{"formula": "amorphous In-Ga oxide (In:Ga = 3:1)", "case": "O atom (bonded to 1 In and 2 Ga; 2.42 Å from the defect) at an O vacancy (charge +2; the missing O was bonded to 3 In and 1 Ga; nearest metals In at 1.9 Å, In at 2.2 Å, Ga at 2.4 Å, In at 2.6 Å and In at 3.3 Å)", "xc": "LAK on r²SCAN geometries", "remark": "such values missed their lab check; a learned potential made the glass", "C_Q (e²qQ/h) of ¹⁷O [MHz]": 3.34}
{"formula": "a-InGaZnO4 (low density, 5.53 g/cc)", "case": "O atom (of a hydroxyl; neighbours Ga at 1.88 Å (which has 4 O), Zn at 2.00 Å (3 O); H at 0.983 Å; 0.98 Å from the defect) at two interstitial H from a split H2 (charge 0; as one H on metal and a hydroxyl; the metals nearest to either H are Zn at 1.7 Å, Zn at 1.7 Å, Zn at 2.3 Å, Ga at 2.4 Å and Ga at 2.6 Å)", "xc": "DFT (r2SCAN)", "remark": "such values missed their lab check; a learned potential made the glass; the sign means little, as η is near 1", "C_Q (e²qQ/h) of ¹⁷O [MHz]": -4.40, "electric field gradient asymmetry parameter": 0.93}
{"formula": "amorphous In-Ga-Zn-O (In:Ga:Zn = 3:2:1)", "case": "O atom (bonded to 2 In, 1 Ga and 1 Zn; 2.80 Å from the defect) at an O vacancy (charge 0; the missing O was bonded to 3 In and 1 Zn; nearest metals In at 1.9 Å, Zn at 1.9 Å, In at 2.1 Å, In at 3.2 Å and Zn at 3.5 Å)", "xc": "HSE06 on r²SCAN geometries", "remark": "such values missed their lab check; a learned potential made the glass; it may ionize in a larger cell; the sign means little, as η is near 1", "C_Q (e²qQ/h) of ¹⁷O [MHz]": 1.63}
{"formula": "amorphous In-Ga mixed oxide with a molar In-to-Ga ratio of 2:1", "case": "O atom (bonded to 2 In and 2 Ga; 3.33 Å from the defect) at an O vacancy holding one H (charge +1; as H on metal; the missing O was bonded to 4 In; nearest metals In at 2.1 Å, In at 2.1 Å, In at 2.4 Å, In at 2.5 Å and Ga at 3.4 Å)", "xc": "HSE06 on r²SCAN geometries", "remark": "such values missed their lab check; a learned potential made the glass", "C_Q (e²qQ/h) of ¹⁷O [MHz]": 3.58}
{"formula": "amorphous In-Ga-Zn-O (In:Ga:Zn = 2:1:2)", "case": "O atom (bonded to 4 In; 3.37 Å from the defect) at an O vacancy (charge +2; the missing O was bonded to 3 In; nearest metals In at 2.3 Å, In at 2.4 Å, In at 2.5 Å, Zn at 3.2 Å and In at 3.4 Å)", "xc": "HSE06 on r²SCAN geometries", "remark": "such values missed their lab check; a learned potential made the glass; includes a lasting rearrangement of the glass", "C_Q (e²qQ/h) of ¹⁷O [MHz]": -2.28}
{"formula": "amorphous In-Ga mixed oxide with a molar In-to-Ga ratio of 1:2", "case": "O atom (bonded to 3 Ga; 2.39 Å from the defect) at interstitial H (charge -1; as H on metal; nearest metals Ga at 1.6 Å, Ga at 2.2 Å, Ga at 2.6 Å, In at 2.8 Å and Ga at 3.1 Å)", "xc": "DFT (r2SCAN)", "remark": "such values missed their lab check; a learned potential made the glass; usually not the lowest form at this charge", "C_Q (e²qQ/h) of ¹⁷O [MHz]": 4.86, "electric field gradient asymmetry parameter": 0.84}
{"formula": "amorphous Ga-Zn oxide (Ga:Zn = 1:1)", "case": "O atom (bonded to 2 Ga and 1 Zn; 3.02 Å from the defect) (the higher in coupling of 2 such) at an O vacancy holding two H (charge 0; as two H on metals; the missing O was bonded to 2 Ga and 1 Zn; nearest metals Ga at 1.8 Å, Ga at 2.1 Å, Zn at 2.1 Å, Ga at 3.5 Å and Zn at 3.7 Å)", "xc": "HSE06 on r²SCAN geometries", "remark": "such values missed their lab check; a learned potential made the glass", "C_Q (e²qQ/h) of ¹⁷O [MHz]": 6.58}
{"formula": "amorphous In-Zn mixed oxide with a molar In-to-Zn ratio of 5:1", "case": "O atom (bonded to 3 In; 2.81 Å from the defect) at interstitial H (charge -1; as H on metal; nearest metals In at 1.9 Å, In at 2.0 Å, In at 2.8 Å, Zn at 3.0 Å and In at 3.2 Å)", "xc": "HSE06 on r²SCAN geometries", "remark": "such values missed their lab check; a learned potential made the glass; usually not the lowest form at this charge; includes a lasting rearrangement of the glass", "C_Q (e²qQ/h) of ¹⁷O [MHz]": 5.73}
{"formula": "amorphous In-Ga-Zn oxide (In:Ga:Zn = 10:1:1)", "case": "O atom (neighbours Ga at 1.84 Å (which has 4 O), Zn at 1.87 Å (4 O), In at 2.12 Å (5 O); 3.91 Å from the defect) at an O vacancy holding one H (charge -1; as H on metal; the missing O was bonded to 2 In and 1 Ga; nearest metals In at 1.6 Å, In at 2.1 Å, Ga at 2.4 Å, Zn at 3.6 Å and In at 3.9 Å)", "xc": "HSE06 on r²SCAN geometries", "remark": "such values missed their lab check; a learned potential made the glass; it may ionize in a larger cell; metals trap two of the electrons, and in HSE06 such forms are almost never as stable as charge +1", "C_Q (e²qQ/h) of ¹⁷O [MHz]": 4.34, "electric field gradient asymmetry parameter": 0.37}
{"formula": "non-crystalline Ga2O3", "case": "O atom (bonded to 3 Ga at 1.90 to 1.92 Å), defect-free, quenched sample 8", "xc": "DFT (r2SCAN)", "remark": "such values missed their lab check; a learned potential made the glass", "C_Q (e²qQ/h) of ¹⁷O [MHz]": 6.07, "electric field gradient asymmetry parameter": 0.22}
{"formula": "amorphous In-Ga-Zn-O (In:Ga:Zn = 3:1:1)", "case": "O atom (bonded to 1 In and 2 Zn; to 2 In and 2 Zn without the defect; 2.84 Å from the defect) at an O vacancy with one H 3.9 Å away (charge +1; as H on metal; the missing O was bonded to 1 In and 3 Zn; the metals nearest to the vacant site are Zn at 2.0 Å, Zn at 2.1 Å, Zn at 2.4 Å, In at 2.5 Å and In at 3.0 Å)", "xc": "LAK on r²SCAN geometries", "remark": "such values missed their lab check; a learned potential made the glass; the sign means little, as η is near 1", "C_Q (e²qQ/h) of ¹⁷O [MHz]": -2.62}
{"formula": "amorphous In-Ga-Zn-O (In:Ga:Zn = 1:4:1)", "case": "O atom (bonded to 2 In and 2 Ga; 2.92 Å from the defect) at interstitial H (charge -1; as H on metal; nearest metals In at 1.9 Å, Ga at 1.9 Å, Zn at 2.6 Å, Ga at 2.8 Å and Zn at 3.1 Å)", "xc": "DFT (r2SCAN)", "remark": "such values missed their lab check; a learned potential made the glass; usually not the lowest form at this charge; includes a lasting rearrangement of the glass", "C_Q (e²qQ/h) of ¹⁷O [MHz]": -3.13, "electric field gradient asymmetry parameter": 0.52}
{"formula": "amorphous In-Zn mixed oxide with a molar In-to-Zn ratio of 2:1", "case": "O atom (bonded to 3 In; 3.31 Å from the defect) at interstitial H (charge -1; as a hydroxyl; nearest metals Zn at 2.4 Å, In at 2.5 Å, Zn at 2.6 Å, In at 2.8 Å and In at 3.1 Å)", "xc": "HSE06 on r²SCAN geometries", "remark": "such values missed their lab check; a learned potential made the glass; metals trap two of the electrons, and in HSE06 such forms are almost never as stable as charge +1; includes a lasting rearrangement of the glass", "C_Q (e²qQ/h) of ¹⁷O [MHz]": 4.63}
{"formula": "amorphous In-Ga-Zn-O (In:Ga:Zn = 4:1:1)", "case": "O atom (bonded to 2 In and 2 Ga; 2.75 Å from the defect) at an O vacancy holding one H (charge +1; as H on metal; the missing O was bonded to 2 In and 1 Ga; nearest metals Ga at 1.7 Å, In at 2.4 Å, In at 2.6 Å, In at 3.3 Å and In at 3.6 Å)", "xc": "LAK on r²SCAN geometries", "remark": "such values missed their lab check; a learned potential made the glass", "C_Q (e²qQ/h) of ¹⁷O [MHz]": -1.09}
{"formula": "amorphous Ga-Zn oxide (Ga:Zn = 1:2)", "case": "O atom (bonded to 1 Ga and 3 Zn at 1.85 to 2.07 Å), defect-free, quenched sample 4", "xc": "HSE06 on r²SCAN geometries", "remark": "such values missed their lab check; a learned potential made the glass", "C_Q (e²qQ/h) of ¹⁷O [MHz]": 2.70}
{"formula": "amorphous Ga-Zn oxide (Ga:Zn = 5:1)", "case": "O atom (bonded to 3 Ga; 3.84 Å from the defect) at interstitial H (charge +1; as a hydroxyl; nearest metals Ga at 2.3 Å, Zn at 2.4 Å, Zn at 2.8 Å, Ga at 3.0 Å and Ga at 3.3 Å)", "xc": "LAK on r²SCAN geometries", "remark": "such values missed their lab check; a learned potential made the glass", "C_Q (e²qQ/h) of ¹⁷O [MHz]": 5.40}
{"formula": "non-crystalline In2O3", "case": "O atom (bonded to 3 In; 2.69 Å from the defect) at interstitial H (charge -1; as a hydroxyl; nearest metals In at 2.6 Å, In at 2.7 Å, In at 2.8 Å, In at 3.5 Å and In at 3.6 Å)", "xc": "DFT (r2SCAN)", "remark": "such values missed their lab check; a learned potential made the glass; the structure isn't a minimum in HSE06; it may ionize in a larger cell; metals trap two of the electrons, and in HSE06 such forms are almost never as stable as charge +1; includes a lasting rearrangement of the glass", "C_Q (e²qQ/h) of ¹⁷O [MHz]": 5.46, "electric field gradient asymmetry parameter": 0.39}
{"formula": "amorphous In-Ga-Zn oxide (In:Ga:Zn = 2:3:1)", "case": "O atom (bonded to 1 In, 2 Ga and 1 Zn; 2.48 Å from the defect) at an O vacancy holding two H (charge 0; as two H on metals; the missing O was bonded to 2 In and 1 Ga; nearest metals Ga at 1.8 Å, In at 2.1 Å, In at 2.5 Å, Ga at 3.0 Å and Zn at 3.0 Å)", "xc": "DFT (r2SCAN)", "remark": "such values missed their lab check; a learned potential made the glass", "C_Q (e²qQ/h) of ¹⁷O [MHz]": 1.88, "electric field gradient asymmetry parameter": 0.62}
{"formula": "amorphous In-Ga mixed oxide with a molar In-to-Ga ratio of 1:1", "case": "O atom (bonded to 2 In and 1 Ga at 1.92 to 2.10 Å), defect-free, quenched sample 6", "xc": "DFT (r2SCAN)", "remark": "such values missed their lab check; a learned potential made the glass", "C_Q (e²qQ/h) of ¹⁷O [MHz]": 4.35, "electric field gradient asymmetry parameter": 0.63}
{"formula": "amorphous In-Zn mixed oxide with a molar In-to-Zn ratio of 1:2", "case": "O atom (bonded to 2 In and 2 Zn at 2.03 to 2.24 Å), defect-free, quenched sample 5", "xc": "DFT (r2SCAN)", "remark": "such values missed their lab check; a learned potential made the glass", "C_Q (e²qQ/h) of ¹⁷O [MHz]": 4.16, "electric field gradient asymmetry parameter": 0.76}
{"formula": "amorphous In-Ga-Zn-O (In:Ga:Zn = 2:1:3)", "case": "O atom (bonded to 2 In and 2 Zn; 2.63 Å from the defect) at an O vacancy holding two H (charge +2; as one H on metal and a hydroxyl; the missing O was bonded to 3 In and 1 Zn; nearest metals In at 2.1 Å, In at 2.1 Å, Zn at 2.5 Å, In at 2.6 Å and Zn at 3.2 Å)", "xc": "HSE06 on r²SCAN geometries", "remark": "such values missed their lab check; a learned potential made the glass", "C_Q (e²qQ/h) of ¹⁷O [MHz]": -2.65}
{"formula": "amorphous In-Ga-Zn oxide (In:Ga:Zn = 1:3:6)", "case": "O atom (bonded to 1 Ga and 3 Zn at 1.89 to 2.46 Å), defect-free, quenched sample 6", "xc": "DFT (r2SCAN)", "remark": "such values missed their lab check; a learned potential made the glass", "C_Q (e²qQ/h) of ¹⁷O [MHz]": -4.34, "electric field gradient asymmetry parameter": 0.83}
{"formula": "amorphous In-Zn oxide (In:Zn = 1:3)", "case": "O atom (bonded to 1 In and 3 Zn; 3.02 Å from the defect) at an O vacancy (charge 0; the missing O was bonded to 1 In and 3 Zn; nearest metals Zn at 1.6 Å, Zn at 1.8 Å, Zn at 1.8 Å, In at 2.6 Å and Zn at 3.1 Å)", "xc": "HSE06 on r²SCAN geometries", "remark": "such values missed their lab check; a learned potential made the glass", "C_Q (e²qQ/h) of ¹⁷O [MHz]": 2.71}
{"formula": "amorphous Ga-Zn mixed oxide with a molar Ga-to-Zn ratio of 2:1", "case": "O atom (bonded to 3 Ga; 2.81 Å from the defect) at an O vacancy (charge +2; the missing O was bonded to 2 Ga and 1 Zn; nearest metals Zn at 2.2 Å, Ga at 2.7 Å, Ga at 3.3 Å, Ga at 3.5 Å and Zn at 3.5 Å)", "xc": "HSE06 on r²SCAN geometries", "remark": "such values missed their lab check; a learned potential made the glass", "C_Q (e²qQ/h) of ¹⁷O [MHz]": 6.27}
{"formula": "amorphous In-Ga-Zn oxide (In:Ga:Zn = 3:1:2)", "case": "O atom (bonded to 4 In; 3.52 Å from the defect) at interstitial H (charge +1; as a hydroxyl; nearest metals Zn at 2.4 Å, In at 2.5 Å, Zn at 2.7 Å, In at 2.8 Å and Ga at 2.8 Å)", "xc": "DFT (r2SCAN)", "remark": "such values missed their lab check; a learned potential made the glass", "C_Q (e²qQ/h) of ¹⁷O [MHz]": 2.96, "electric field gradient asymmetry parameter": 0.66}
{"formula": "amorphous In-Ga mixed oxide with a molar In-to-Ga ratio of 1:5", "case": "O atom (bonded to 3 Ga; 2.88 Å from the defect) at an O vacancy holding two H (charge +2; as one H on metal and a hydroxyl; the missing O was bonded to 3 Ga; nearest metals Ga at 1.8 Å, Ga at 2.1 Å, Ga at 2.1 Å, Ga at 3.1 Å and Ga at 3.6 Å)", "xc": "LAK on r²SCAN geometries", "remark": "such values missed their lab check; a learned potential made the glass", "C_Q (e²qQ/h) of ¹⁷O [MHz]": 5.19}
{"formula": "amorphous In-Zn mixed oxide with a molar In-to-Zn ratio of 1:5", "case": "O atom (bonded to 4 Zn; 2.98 Å from the defect) (the higher in coupling of 2 such) at interstitial H (charge -1; as a hydroxyl; nearest metals Zn at 2.3 Å, Zn at 2.5 Å, Zn at 2.5 Å, Zn at 2.5 Å and In at 2.8 Å)", "xc": "HSE06 on r²SCAN geometries", "remark": "such values missed their lab check; a learned potential made the glass; it may ionize in a larger cell; metals trap two of the electrons, and in HSE06 such forms are almost never as stable as charge +1; includes a lasting rearrangement of the glass", "C_Q (e²qQ/h) of ¹⁷O [MHz]": 2.08}
{"formula": "amorphous In-Ga-Zn oxide (In:Ga:Zn = 2:1:1)", "case": "O atom (bonded to 1 In, 1 Ga and 1 Zn; 2.87 Å from the defect) at interstitial H (charge +1; as a hydroxyl; nearest metals Zn at 2.5 Å, In at 2.6 Å, Zn at 2.7 Å, Ga at 2.9 Å and Zn at 2.9 Å)", "xc": "DFT (r2SCAN)", "remark": "such values missed their lab check; a learned potential made the glass; includes a lasting rearrangement of the glass", "C_Q (e²qQ/h) of ¹⁷O [MHz]": 4.27, "electric field gradient asymmetry parameter": 0.85}
{"formula": "amorphous In-Ga-Zn oxide (In:Ga:Zn = 1:3:2)", "case": "O atom (bonded to 1 In and 3 Zn; 2.70 Å from the defect) at an O vacancy with one H 3.6 Å away (charge -1; as H on metal; the missing O was bonded to 1 Ga and 3 Zn; the metals nearest to the vacant site are Zn at 1.2 Å, Ga at 1.6 Å, Zn at 2.4 Å, Ga at 3.0 Å and Ga at 3.5 Å)", "xc": "LAK on r²SCAN geometries", "remark": "such values missed their lab check; a learned potential made the glass; metals trap two of the electrons, and in HSE06 such forms are almost never as stable as charge +1", "C_Q (e²qQ/h) of ¹⁷O [MHz]": -1.69}
{"formula": "amorphous In-Ga-Zn-O (In:Ga:Zn = 5:1:6)", "case": "O atom (bonded to 1 In, 1 Ga and 2 Zn; 2.54 Å from the defect) at an O vacancy (charge +2; the missing O was bonded to 2 In and 2 Zn; nearest metals In at 2.2 Å, Zn at 2.5 Å, Zn at 2.5 Å, Zn at 2.9 Å and Zn at 3.2 Å)", "xc": "DFT (r2SCAN)", "remark": "such values missed their lab check; a learned potential made the glass; includes a lasting rearrangement of the glass", "C_Q (e²qQ/h) of ¹⁷O [MHz]": -2.94, "electric field gradient asymmetry parameter": 0.81}
{"formula": "amorphous In-Ga-Zn-O (In:Ga:Zn = 1:1:2)", "case": "O atom (neighbours Ga at 1.80 Å (which has 4 O), Ga at 1.87 Å (4 O), In at 2.13 Å (6 O); 2.96 Å from the defect) at an O vacancy holding one H (charge +1; as H on metal; the missing O was bonded to 1 Ga and 3 Zn; nearest metals Zn at 1.8 Å, Zn at 1.8 Å, Zn at 2.2 Å, Ga at 2.7 Å and Zn at 3.3 Å)", "xc": "HSE06 on r²SCAN geometries", "remark": "such values missed their lab check; a learned potential made the glass", "C_Q (e²qQ/h) of ¹⁷O [MHz]": 5.74, "electric field gradient asymmetry parameter": 0.44}
{"formula": "amorphous In-Zn mixed oxide with a molar In-to-Zn ratio of 1:1", "case": "O atom (bonded to 1 In and 3 Zn; to 2 In and 2 Zn without the defect; 1.99 Å from the defect) at an O vacancy holding one H (charge -1; as H on metal; the missing O was bonded to 1 In and 2 Zn; nearest metals Zn at 1.7 Å, Zn at 1.9 Å, In at 2.1 Å, Zn at 3.3 Å and Zn at 3.5 Å)", "xc": "HSE06 on r²SCAN geometries", "remark": "such values missed their lab check; a learned potential made the glass; it may ionize in a larger cell; metals trap two of the electrons, and in HSE06 such forms are almost never as stable as charge +1", "C_Q (e²qQ/h) of ¹⁷O [MHz]": 4.00}